Computed values

r2SCAN predicts that TiCr4Mo2 (R-3m, no. 166) has a D(E) averaged from about 0.2 eV below to about 0.2 eV above E_F of 0.519 states/eV per atom.

r2SCAN gives SnS (P63/mmc) (at 1.5 GPa) a D(E) averaged from about 0.2 eV below to about 0.2 eV above E_F of 0.168 states/eV per atom, an average Fermi velocity of 6.236 10⁵ m/s and an enthalpy difference with respect to the B1 phase of 87.89 meV per atom.

LAK predicts that Ge2Si5C (P3m1, no. 156) (at a pressure of 3 GPa) has a D(E) averaged from about 0.2 eV below to about 0.2 eV above E_F of 0.052 states/eV per atom.

r2SCAN predicts that TiRuAl5 (P4/mmm, no. 123) (-3% biaxial strain parallel to (001)) has a D(E) averaged from about 0.2 eV below to about 0.2 eV above E_F of 0.342 states/eV per atom, a strain-induced change in total energy of 21.23 meV per atom and an average in-plane stress (tensile positive) of -7.285 GPa.

TM predicts that SrRu2Pb2 (I4/mmm) has a D(E) averaged from about 0.2 eV below to about 0.2 eV above E_F of 0.767 states/eV per atom.

r2SCAN gives Pu2Rh2In (P4/mbm, no. 127) a D(E) averaged from about 0.2 eV below to about 0.2 eV above E_F of 1.347 states/eV per atom, a DOS spin polarization near E_F of 69.38 % and a highest spin moment of any atom of 4.947 Bohr magnetons.

HISS predicts that Mn2Ni4PtPd (Pmmm) has a D(E) averaged from about 0.2 eV below to about 0.2 eV above E_F of 0.212 states/eV per atom, a DOS spin polarization near E_F of -25.81 % and a highest spin moment of any atom of 4.451 Bohr magnetons.

PBEsol predicts that Nb2Co7 (C2/m) (-1.6% biaxial strain in the (100) plane) has a D(E) averaged from about 0.2 eV below to about 0.2 eV above E_F of 1.520 states/eV per atom, a DOS spin polarization near E_F of -41.31 %, a highest spin moment of any atom of 0.865 Bohr magnetons and an average in-plane stress (tensile positive) of -4.256 GPa.

r2SCAN+SOC predicts that Ti4PbSiN2 (P-6m2, no. 187) has a D(E) averaged from about 0.2 eV below to about 0.2 eV above E_F of 0.653 states/eV per atom.

r2SCAN gives LaCuO3 (R-3c, no. 167) ((0001) in-plane biaxial strain of +1%, no out-of-plane cell relaxation) a D(E) averaged from about 0.2 eV below to about 0.2 eV above E_F of 0.265 states/eV per atom, a strain-induced change in total energy of 2.408 meV per atom and an average in-plane stress (tensile positive) of 3.723 GPa.

r2SCAN predicts that Hf4PtPd (P4/mmm, no. 123) has a D(E) averaged from about 0.2 eV below to about 0.2 eV above E_F of 0.532 states/eV per atom.

MS2 gives ScPdLiAl (I-4m2) a D(E) averaged from about 0.2 eV below to about 0.2 eV above E_F of 0.731 states/eV per atom and an average Fermi velocity of 3.399 10⁵ m/s.

HSE06 predicts that Zr2FeSi2 (C2/m) (-1.5% uniaxial strain along [001], other dimensions held) has a D(E) averaged from about 0.2 eV below to about 0.2 eV above E_F of 0.272 states/eV per atom, a strain-induced change in total energy of 3.522 meV per atom and a longitudinal stress in uniaxial tension (+) or compression (−) of -4.948 GPa.

HSE06 gives Sr2IrPtSi2 (P-4m2, no. 115) (+5.4% [100]/[001] shear strain) a D(E) averaged from about 0.2 eV below to about 0.2 eV above E_F of 0.254 states/eV per atom.

r2SCAN+rVV10 predicts that Y2Mg3Si2 (C2/m, no. 12) has a D(E) averaged from about 0.2 eV below to about 0.2 eV above E_F of 0.487 states/eV per atom.

BEEF-vdW predicts that MnP-type SnPd has a D(E) averaged from about 0.2 eV below to about 0.2 eV above E_F of 0.272 states/eV per atom.